Compound; Space group; Case; Method; Remark; Computed band gap [eV]
TaW4Mo5; P4/mmm; -; HSE12; -; 0.00
H₄P₂Yb; I4₁/amd; -; HSE06; 4f levels left out; 2.94
CdGaInO₄; R3m; constrained to the InGaZnO₄ lattice; r²SCAN+D3(BJ); -; 1.65
GeNiO₃; R32; -; r2SCAN; -; 1.95
K₂Mg₂Rb₂SiSn; Amm2; constrained to the Rb₂K₂Cd₂SnSi lattice; HSE06; -; 0.56
I₂OTe; P2₁/c; external pressure of 1 GPa; CAM-B3LYP; -; 3.86
Sn2Pt2S3Se5; Pm; on the lattice of Ti2Pt2S3Se5; HSE06; -; 0.97
Se₄SnW; Cm; -; vdW-DF3-opt2; -; 0.00
NiTi₂Zn₅; I4/mmm; -; v2-sregTM; -; 0.00
perovskite F₃KZn; -; -; HSE06@PBE; -; 6.29
Ag₃Pd₅; C2/m; C2/m-ordered, unlike-pair fraction 46%; PBEsol; -; 0.00
CoPtNiSi3; Pmm2; -3.6% uniaxial strain along [100]; PBEsol+DMFT; -; 0.00